Calculated properties

Ga9Co4La11 (No. 65) | r2SCAN | n(La 5d) per atom summed over filled states: 2.3 | lanthanum 5d band centre (filled states only, Fermi level at zero): -1.95 eV | n(La 4f) per atom summed over filled states: 0.2 | lanthanum 4f band centre (filled states only, Fermi level at zero): -1.12 eV | n(Co 3d) per atom summed over filled states: 7.9 | cobalt 3d band centre (filled states only, Fermi level at zero): -1.35 eV
CuTiP2O8 (No. 1) | r²SCAN+U | n(Cu 3d) per atom summed over filled states: 9.1 | Cu 3d-band center vs. VBM (occupied states): -3.78 eV | n(Ti 3d) per atom summed over filled states: 1.9 | Ti 3d-band center vs. VBM (occupied states): -4.64 eV | n(P 3p) per atom summed over filled states: 1.0 | P 3p-band center vs. VBM (occupied states): -5.78 eV
Ga9CoCe2Ge2 (No. 129) | r2SCAN | n(Ce 5d) per atom summed over filled states: 2.4 | cerium 5d band centre (filled states only, Fermi level at zero): -2.93 eV | n(Ce 4f) per atom summed over filled states: 1.1 | cerium 4f band centre (filled states only, Fermi level at zero): -0.50 eV | n(Co 3d) per atom summed over filled states: 8.0 | cobalt 3d band centre (filled states only, Fermi level at zero): -1.60 eV
Al3BaGe (No. 107) | r2SCAN | n(Ge 4p) per atom summed over filled states: 3.2 | germanium 4p band centre (filled states only, Fermi level at zero): -3.38 eV
IrPtCoO6 (No. 163) | r²SCAN+U | n(O 2p) per atom summed over filled states: 4.8 | oxygen 2p band centre (filled states only, Fermi level at zero): -4.08 eV
C9H5ClINO (P21/c) | r²SCAN+rVV10 | n(N 2p) per atom summed over filled states: 3.2 | N 2p-band center vs. VBM (occupied states): -4.12 eV | n(I 5p) per atom summed over filled states: 4.8 | I 5p-band center vs. VBM (occupied states): -1.80 eV | n(Cl 3p) per atom summed over filled states: 5.0 | Cl 3p-band center vs. VBM (occupied states): -3.93 eV
GeI2O6F2 (No. 4) | r²SCAN+rVV10 | n(Ge 4s) per atom summed over filled states: 0.6 | Ge 4s-band center vs. VBM (occupied states): -8.13 eV | n(Ge 4p) per atom summed over filled states: 0.9 | Ge 4p-band center vs. VBM (occupied states): -5.15 eV | n(I 5p) per atom summed over filled states: 2.2 | I 5p-band center vs. VBM (occupied states): -4.84 eV
MnHoB4 (No. 55) | r2SCAN | n(Ho 5d) per atom summed over filled states: 2.1 | holmium 5d band centre (filled states only, Fermi level at zero): -4.27 eV | n(Mn 3d) per atom summed over filled states: 5.7 | manganese 3d band centre (filled states only, Fermi level at zero): -2.72 eV | n(B 2p) per atom summed over filled states: 2.5 | boron 2p band centre (filled states only, Fermi level at zero): -4.63 eV
CrMn3S8 (No. 166) | r²SCAN+rVV10 | n(Mn 3d) per atom summed over filled states: 5.3 | manganese 3d band centre (filled states only, Fermi level at zero): -3.36 eV | n(Cr 3d) per atom summed over filled states: 4.8 | chromium 3d band centre (filled states only, Fermi level at zero): -2.18 eV | n(S 3p) per atom summed over filled states: 4.5 | sulfur 3p band centre (filled states only, Fermi level at zero): -3.03 eV
Bi4Au3AgBa2 (No. 115) | r²SCAN+rVV10 | n(Bi 6s) per atom summed over filled states: 1.9 | bismuth 6s band centre (filled states only, Fermi level at zero): -11.13 eV | n(Bi 6p) per atom summed over filled states: 3.9 | bismuth 6p band centre (filled states only, Fermi level at zero): -2.95 eV
MoFeAs2 (Pmc21) | r2SCAN | n(Mo 4d) per atom summed over filled states: 5.5 | molybdenum 4d band centre (filled states only, Fermi level at zero): -2.88 eV | n(Fe 3d) per atom summed over filled states: 6.8 | iron 3d band centre (filled states only, Fermi level at zero): -2.86 eV | n(As 4s) per atom summed over filled states: 1.6 | arsenic 4s band centre (filled states only, Fermi level at zero): -11.98 eV
AgPdLa2Sb4 (No. 115) | r²SCAN+rVV10 | n(La 5d) per atom summed over filled states: 2.2 | lanthanum 5d band centre (filled states only, Fermi level at zero): -2.42 eV | n(La 4f) per atom summed over filled states: 0.2 | lanthanum 4f band centre (filled states only, Fermi level at zero): -1.47 eV | n(Pd 4d) per atom summed over filled states: 9.4 | palladium 4d band centre (filled states only, Fermi level at zero): -2.71 eV
Gd2GeMoO8 (I-4) | r2SCAN | n(Gd 5d) per atom summed over filled states: 1.1 | Gd 5d-band center vs. VBM (occupied states): -3.00 eV | n(Gd 4f) per atom summed over filled states: 7.1 | Gd 4f-band center vs. VBM (occupied states): -2.26 eV | n(Ge 4s) per atom summed over filled states: 0.6 | Ge 4s-band center vs. VBM (occupied states): -6.25 eV
VMnB4 (P6/mmm) | r2SCAN | n(V 3d) per atom summed over filled states: 3.9 | vanadium 3d band centre (filled states only, Fermi level at zero): -3.46 eV | n(Mn 3d) per atom summed over filled states: 5.7 | manganese 3d band centre (filled states only, Fermi level at zero): -3.26 eV | n(B 2p) per atom summed over filled states: 2.6 | boron 2p band centre (filled states only, Fermi level at zero): -6.32 eV
Pb2Mg6Ge (No. 71) | r2SCAN | n(Ge 4p) per atom summed over filled states: 4.6 | Ge 4p-band center vs. VBM (occupied states): -2.72 eV
Ba2Pt4BiSb3 (P-4m2) | r²SCAN+rVV10 | n(Bi 6p) per atom summed over filled states: 3.4 | bismuth 6p band centre (filled states only, Fermi level at zero): -3.68 eV | n(Sb 5s) per atom summed over filled states: 1.7 | antimony 5s band centre (filled states only, Fermi level at zero): -9.84 eV | n(Sb 5p) per atom summed over filled states: 3.6 | antimony 5p band centre (filled states only, Fermi level at zero): -3.68 eV
PaLi3Se4 (No. 13) | r2SCAN | n(Pa 6d) per atom summed over filled states: 2.8 | n(Pa 5f) per atom summed over filled states: 1.7 | Pa 5f-band center vs. VBM (occupied states): -1.05 eV | n(Se 4p) per atom summed over filled states: 4.7 | Se 4p-band center vs. VBM (occupied states): -1.65 eV
CaMg(HAsO4)2·2H2O (No. 2) | r²SCAN+rVV10 | n(O 2p) per atom summed over filled states: 5.1 | O 2p-band center vs. VBM (occupied states): -2.29 eV
Ba5Te4Se (No. 71) | r²SCAN+rVV10 | n(Ba 5p) per atom summed over filled states: 6.0 | Ba 5p-band center vs. VBM (occupied states): -12.49 eV | n(Te 5s) per atom summed over filled states: 1.9 | Te 5s-band center vs. VBM (occupied states): -9.27 eV | n(Te 5p) per atom summed over filled states: 5.4 | Te 5p-band center vs. VBM (occupied states): -0.96 eV
Ir2LaP (No. 63) | r2SCAN | n(P 3p) per atom summed over filled states: 3.4 | phosphorus 3p band centre (filled states only, Fermi level at zero): -5.86 eV
FeNiGaAl (F-43m) | r2SCAN | n(Ga 4p) per atom summed over filled states: 2.5 | gallium 4p band centre (filled states only, Fermi level at zero): -4.27 eV | n(Al 3p) per atom summed over filled states: 2.3 | aluminum 3p band centre (filled states only, Fermi level at zero): -4.37 eV
ZnPtPd (No. 6) | r2SCAN | n(Pd 4d) per atom summed over filled states: 9.5 | palladium 4d band centre (filled states only, Fermi level at zero): -2.87 eV | n(Pt 5d) per atom summed over filled states: 9.2 | platinum 5d band centre (filled states only, Fermi level at zero): -3.09 eV | n(Zn 3d) per atom summed over filled states: 10 | zinc 3d band centre (filled states only, Fermi level at zero): -7.20 eV
SnPt2Ba (No. 59) | r2SCAN | n(Sn 5p) per atom summed over filled states: 3.0 | tin 5p band centre (filled states only, Fermi level at zero): -3.54 eV
NbSnO4 (No. 8) | r2SCAN | n(O 2p) per atom summed over filled states: 4.9 | O 2p-band center vs. VBM (occupied states): -4.08 eV
Zn3ScY (No. 12) | r2SCAN | n(Y 4d) per atom summed over filled states: 2.5 | yttrium 4d band centre (filled states only, Fermi level at zero): -1.77 eV | n(Sc 3d) per atom summed over filled states: 2.2 | scandium 3d band centre (filled states only, Fermi level at zero): -1.49 eV | n(Zn 3d) per atom summed over filled states: 9.9 | zinc 3d band centre (filled states only, Fermi level at zero): -7.40 eV
SnGa2ZnSr (No. 44) | r2SCAN | n(Zn 3d) per atom summed over filled states: 9.9 | zinc 3d band centre (filled states only, Fermi level at zero): -7.87 eV | n(Ga 4s) per atom summed over filled states: 1.4 | gallium 4s band centre (filled states only, Fermi level at zero): -6.20 eV | n(Ga 4p) per atom summed over filled states: 2.5 | gallium 4p band centre (filled states only, Fermi level at zero): -3.22 eV
Mo4TaSi3 (No. 140) | r2SCAN | n(Ta 5d) per atom summed over filled states: 4.1 | tantalum 5d band centre (filled states only, Fermi level at zero): -3.01 eV | n(Mo 4d) per atom summed over filled states: 5.4 | molybdenum 4d band centre (filled states only, Fermi level at zero): -2.93 eV | n(Si 3p) per atom summed over filled states: 2.7 | silicon 3p band centre (filled states only, Fermi level at zero): -4.39 eV
Ga6IrMg2 (No. 164) | r2SCAN | n(Ir 5d) per atom summed over filled states: 8.2 | iridium 5d band centre (filled states only, Fermi level at zero): -3.15 eV | n(Ga 4s) per atom summed over filled states: 1.1 | gallium 4s band centre (filled states only, Fermi level at zero): -6.82 eV | n(Ga 4p) per atom summed over filled states: 2.3 | gallium 4p band centre (filled states only, Fermi level at zero): -4.23 eV
LiBrO3 (No. 4) | r²SCAN+rVV10 | n(Br 4p) per atom summed over filled states: 2.5 | Br 4p-band center vs. VBM (occupied states): -5.79 eV | n(O 2p) per atom summed over filled states: 4.8 | O 2p-band center vs. VBM (occupied states): -2.01 eV
C8H4F6N4Zn (No. 172) | r²SCAN+rVV10 | n(Zn 3d) per atom summed over filled states: 9.9 | Zn 3d-band center vs. VBM (occupied states): -4.80 eV | n(C 2p) per atom summed over filled states: 2.3 | C 2p-band center vs. VBM (occupied states): -5.20 eV | n(N 2p) per atom summed over filled states: 3.7 | N 2p-band center vs. VBM (occupied states): -4.25 eV
C10H12N4O2SZn (No. 2) | r²SCAN+rVV10 | n(N 2p) per atom summed over filled states: 3.6 | N 2p-band center vs. VBM (occupied states): -4.87 eV | n(H 1s) per atom summed over filled states: 0.6 | H 1s-band center vs. VBM (occupied states): -6.12 eV | n(S 3p) per atom summed over filled states: 4.5 | S 3p-band center vs. VBM (occupied states): -1.68 eV
Ag4Br3Cl2 (C2/c) | r²SCAN+rVV10 | n(Ag 4d) per atom summed over filled states: 9.8 | silver 4d band centre (filled states only, Fermi level at zero): -2.69 eV | n(Br 4p) per atom summed over filled states: 5.5 | bromine 4p band centre (filled states only, Fermi level at zero): -2.86 eV | n(Cl 3p) per atom summed over filled states: 5.6 | chlorine 3p band centre (filled states only, Fermi level at zero): -2.80 eV